First-principles data

lithium antimonate (Pnna) by harmonic phonons in HSE06 (as a correction to r2SCAN's) → rms vibrational amplitude of oxygen along a single axis at 298 K with the HSE06 hybrid functional 0.078 Å, average O phonon frequency (HSE06) 479 1/cm
Ga2Ni3Tm (P6/mmm) by r²SCAN → D_calc 9.33 g/cm³, energy above the lowest-energy combination of other phases 10 meV atom⁻¹, density of states at the Fermi energy 0.44 per eV per atom
Ni2Ca5Sb (I4/mcm) by r²SCAN → net magnetization 0.00 μB per atom
CdHg2MgSe4 (I-42m) by DD-r2SCANH with spin-orbit coupling → theoretical Eg 1.21 eV
Sc2GeO5 (Amm2) by r²SCAN → r2SCAN high-frequency relative permittivity 3.97
Sc4GeTe4 (I4/m) by r²SCAN (remark: the magnetic order is undecided) → net magnetization 0.03 μB per atom
bismuth tantalate(010) surface (Pnna) by r²SCAN (remark: may be polar) → surface energy 1.56 J m⁻²
Hf2Zr2N3 (C2/m) by r²SCAN → superconducting gap variation over the Fermi surface (r2SCAN) 43 %, intrinsic coherence length ξ0 233 nm, clean-limit London penetration depth (r2SCAN) 59 nm, r2SCAN-calculated λ × mean-squared phonon energy 694 meV², Allen-Dynes logarithmic average frequency ωln calculated with the r2SCAN functional 25.6 meV